Simulation summary

r2SCAN gives an additional O atom in a-ZrB2 (strongest binding site in one cell, Zr neighbor distances 2.10/2.12/2.14/2.19 Å) (remark: a learned potential made the glass) a lowest of the three O vibrational frequencies with host atoms fixed of 435 cm⁻¹, a median of the three oxygen vibration frequencies in the frozen-host approximation of 444 cm⁻¹ and a highest of the three local vibrational mode (LVM) frequencies of O in the frozen host of 513 cm⁻¹.
rev-vdW-DF2 predicts that the transition state for O diffusion into Co/Si-terminated CoSi2(110) (adsorbed oxygen at 4.9 atoms per nm² (4 per cell), only the most loosely bound atom going subsurface, between its most favorable sites on the surface and at most 2.15 Å below it) has a wavenumber ν̃ of the lower of two localised O modes across the path in a static lattice of 409 cm⁻¹ and a higher of the two O vibrational frequencies perpendicular to the path (host atoms fixed) of 652 cm⁻¹.
rev-vdW-DF2 predicts that atomic O on the Si/Ti-terminated TiSi(210) surface (axes b < c < a, the most weakly bound atom of an adsorbed layer of 5.1 O atoms/nm² (5 per cell), with the others left on the surface, most stable site) has a lowest of the three vibrational frequencies of O (host atoms fixed) of 367 cm⁻¹, a frequency ν of the second stiffest of the three localized O modes with the host held fixed of 444 cm⁻¹ and a largest of the three oxygen vibration frequencies in the rigid-lattice approximation of 581 cm⁻¹.
r2SCAN gives an additional O atom in a-W39Si23N38 (in one cell, at the most stable site, with nearby atoms Si 1.61, Si 1.62, N 2.50 Å away) (remark: a most stable site has a host atom moved to another place, and a lower one may have been missed; a learned potential made the glass) a lowest of the three O vibrational frequencies with host atoms fixed of 290 cm⁻¹, a median of the three oxygen vibration frequencies in the frozen-host approximation of 369 cm⁻¹ and a highest of the three local vibrational mode (LVM) frequencies of O in the frozen host of 1036 cm⁻¹.
r2SCAN gives an additional O atom in a-Cu50Ta50 (in a single cell, at the most stable site, nearest Ta atoms at 2.12, 2.15, 2.17, 2.24, 2.25, 2.31 Å) (remark: a learned potential made the glass) a lowest of the three O vibrational frequencies with host atoms fixed of 358 cm⁻¹, a median of the three oxygen vibration frequencies in the frozen-host approximation of 448 cm⁻¹ and a highest of the three local vibrational mode (LVM) frequencies of O in the frozen host of 512 cm⁻¹.
rev-vdW-DF2 predicts that subsurface oxygen occupying an interstitial position in Rh(111) (O coverage 14.2 atoms/nm² (8 per cell), most weakly bound atom at its most stable subsurface site within 2.15 Å of the surface, the rest staying adsorbed) has a lowest of the three vibrational frequencies of O (host atoms fixed) of 605 cm⁻¹, a frequency ν of the second stiffest of the three localized O modes with the host held fixed of 622 cm⁻¹ and a largest of the three oxygen vibration frequencies in the rigid-lattice approximation of 753 cm⁻¹.
rev-vdW-DF2 gives O* on Pd(111) (least tightly bound of 6 adsorbed O per cell (10.1 per nm²), on its energetically most favorable site, with the others kept on the surface) a lowest of the three vibrational frequencies of O (host atoms fixed) of 403 cm⁻¹, a frequency ν of the second stiffest of the three localized O modes with the host held fixed of 406 cm⁻¹ and a largest of the three oxygen vibration frequencies in the rigid-lattice approximation of 447 cm⁻¹.